First-principles data

Al8YSr3 [#156] was studied in vdW-DF-C09, where its density of states within about 0.4 eV of the Fermi level equals 0.550 states/eV per atom. Within HISS+SOC, GaInAg2SeTe3 [#1] (6 GPa) is found to have a volume of 28 Å³/atom. Zn2HgMgSe4 [#156] was studied in ωB97X, where its calculated band gap equals 5.5 eV. Within MACE-MPA-0 (machine-learned potential), Ga2GeTe4 [#12] is found to have a shear modulus (Hill average) of 14.70 GPa, a Young's modulus (Hill average) of 36.95 GPa, a Poisson's ratio (Hill average) of 0.256, a longitudinal speed of sound in a polycrystal of 2.818 km/s, a transverse speed of sound in a polycrystal of 1.613 km/s and an elastic Debye temperature of 171.1 K. Within PBEsol, wurtzite GaN [#186] (+2.4% strain applied along the [1-100] axis) is found to have a lowest optical phonon at the zone centre (negative if imaginary) of 137.1 cm⁻¹, a mean lattice thermal conductivity at 300 K of 194.4 W/(m K), a lattice thermal conductivity across the c axis at 300 K of 194.5 W/(m K), a lattice thermal conductivity along the c axis at 300 K of 194.1 W/(m K) and a mean lattice thermal conductivity at 300 K with a single isotope of each element of 261.5 W/(m K). Experimentally, unstrained GaN (P63mc) has a thermal conductivity of 200 W/(m K) (along c). Experimentally, unstrained GaN (hexagonal, P63mc) has a thermal conductivity of 210 W/(m K). Experimentally, unstrained GaN (wurtzite, P63mc) has a thermal conductivity of 215 W/(m K) (in the basal plane, low defect density, natural isotopes). Within r2SCAN+rVV10+SOC, AlGeTe3 [#162] is found to have a calculated band gap of 1.1 eV. Within MACE-MPA-0 (machine-learned potential), AgCa2As [#225] is found to have a formation energy of -0.7 eV/atom. SbPO4 [#63] was studied in r2SCAN+D3(BJ) (remark: doubtful), where its mean electron effective mass equals 0.70 m_e. Within SOGGA, InNi2Ta [#225] (remark: without LO-TO splitting) is found to have a highest zone-center phonon frequency of 204 cm-1. Within PBEsol, NiRuLaP2 [#119] is found to have a bulk modulus of 123 GPa. Ni5TiSb [#123] was studied in WC, where its formation energy equals -0.2 eV/atom. Within r2SCAN+rVV10, Sr3CoO6 [C2/m] (on the lattice of Ba3CoO6) is found to have a net magnetic moment of 0.3 μB/atom. InLu2S [#166] was studied in r2SCAN, where its density of states within about 0.2 eV of the Fermi level equals 0.396 states/eV per atom, its mean Fermi velocity equals 5.544 10⁵ m/s, its Drude plasma energy (mean over directions) equals 4.233 eV, its Drude plasma energy (in the basal plane) equals 4.496 eV, its Drude plasma energy (along c) equals 3.650 eV and its resistivity times mean free path, ρλ (mean over directions) equals 17.82 10⁻¹⁶ Ω m². Ta2CaO6 [#123] was studied in r2SCAN, where its formation energy equals -3.2 eV/atom. Within PET-OMAD-S (machine-learned potential), Te [#152] is found to have a shear modulus (Hill average) of 26.37 GPa, a Young's modulus (Hill average) of 62.59 GPa, an elastic constant C11 of 50.36 GPa, an elastic constant C12 of 11.01 GPa, an elastic constant C13 of 28.44 GPa and an elastic constant C33 of 87.63 GPa. In experiments on it, the shear modulus is 16 GPa (trigonal), the Young's modulus is 43 GPa (trigonal), the C11 is 32.8 GPa (trigonal, adiabatic), the C12 is 9 GPa (single crystal, 293 K, ultrasonic), the C13 is 25 GPa (trigonal, single crystal) and the C33 is 72.2 GPa (trigonal, single crystal). Within HSE06, AlInBeSe2S2 [#5] is found to have a volume of 23 Å³/atom.